r2SCAN meta-GGA gives MnCo2Si2 in P-3m1 a compression modulus of 184 GPa.
r2SCAN meta-GGA gives Nb5C4H in I4/m a compression modulus of 271 GPa.
r2SCAN meta-GGA gives Sr4MnRh4Cu in P2/m a compression modulus of 28 GPa.
r2SCAN meta-GGA gives HfTi3N in Pmn21 a compression modulus of 143 GPa.
r2SCAN meta-GGA predicts that BaSc3Os2Ge in P4/nmm has a compression modulus of 64 GPa.
DFT (PBEsol) predicts that HfNbC2 in R-3m has a compression modulus of 286 GPa.
r2SCAN meta-GGA predicts that Na2Dy2Cu4Sc2S9 in C2/m has a compression modulus of 62 GPa.
r2SCAN meta-GGA predicts that Ni20Zn2GaB6 in Fm-3m has a compression modulus of 233 GPa.
r2SCAN meta-GGA gives CsTi2As2O in I4/mcm a compression modulus of 54 GPa.
r2SCAN meta-GGA predicts that YAu4 in I4/m has a compression modulus of 124 GPa.
r2SCAN meta-GGA predicts that CsK6Lu7Hf5O24 in P1 has a compression modulus of 70 GPa.
r2SCAN+rVV10 gives AgCdGaTe3 in Cm a compression modulus of 46 GPa.
r2SCAN meta-GGA predicts that TlHf2N3 in P-3m1 has a compression modulus of 142 GPa.
r2SCAN meta-GGA gives Be13C5N2 in Pnnm a compression modulus of 205 GPa.
r2SCAN meta-GGA gives BaSr2La9Cu6N12 in C2/m a compression modulus of 100 GPa.
r2SCAN+U gives CrSb2O6 in P-3 a compression modulus of 177 GPa.
r2SCAN meta-GGA gives Sr12Al14O32Te in I-4 a compression modulus of 94 GPa.
r2SCAN meta-GGA gives Zr15Co13Bi15 in R3m a compression modulus of 124 GPa.
r2SCAN meta-GGA gives IrO2 in I4/m a compression modulus of 147 GPa.
r2SCAN meta-GGA gives TiW2 in Fd-3m a compression modulus of 226 GPa.
r2SCAN+rVV10 predicts that Sn3As2Te2S4 in R-3m has a compression modulus of 44 GPa.
r2SCAN+D4 gives hexagonal GST-147 a compression modulus of 31 GPa.
r2SCAN meta-GGA gives KBaZrTaO6 in P4/nmm a compression modulus of 179 GPa.
r2SCAN meta-GGA predicts that Ir10Cu2Au16Be12Cd2Al3 in C2/m has a compression modulus of 174 GPa.
r2SCAN meta-GGA predicts that ordered BaTe1.5Se1.5 in Cm has a compression modulus of 31 GPa.
r2SCAN+rVV10 gives Nd2Se2S in Pnma a compression modulus of 74 GPa.
r2SCAN+rVV10 gives NaIn2SbN4 in Pmn21 a compression modulus of 113 GPa.
r2SCAN meta-GGA predicts that ordered Mg0.2Zn0.8Se in Pmn21 has a compression modulus of 63 GPa.
r2SCAN+rVV10 predicts that Ca3Sn2Se5 in I4/mmm has a compression modulus of 55 GPa.
r2SCAN+U gives Li2PbW2TeO12 in P2/c a compression modulus of 100 GPa.
r2SCAN meta-GGA gives In31CmO48 in R-3 a compression modulus of 167 GPa.
r2SCAN+rVV10 predicts that InSb2Se6 in P-31m has a compression modulus of 31 GPa.